{"formula": "TmPd2Ge2", "sg": "I4/mmm, tetragonal", "xc": "r2SCAN", "V/N [Å3/atom]": 17.9}
{"formula": "SrMg2N2", "sg": "P-3m1", "xc": "HSEsol", "V/N [Å3/atom]": 14.0}
{"formula": "AgCo2CrSe4", "sg": "C2/m, monoclinic", "xc": "r2SCAN", "V/N [Å3/atom]": 22.2}
{"formula": "BaRu4Si2B2", "sg": "P-4, tetragonal", "xc": "PBE", "V/N [Å3/atom]": 15.7}
{"formula": "RbNaFe2O4", "sg": "P21", "xc": "PBE", "V/N [Å3/atom]": 15.5}
{"formula": "TcMn6Ir6", "sg": "Immm, orthorhombic", "xc": "r2SCAN", "V/N [Å3/atom]": 13.8}
{"formula": "SmMo2SiC", "sg": "Cmcm, orthorhombic", "xc": "PBE", "V/N [Å3/atom]": 16.6}
{"formula": "ScFe6Sn2Ge2", "sg": "R-3m, rhombohedral", "xc": "r2SCAN", "V/N [Å3/atom]": 15.1}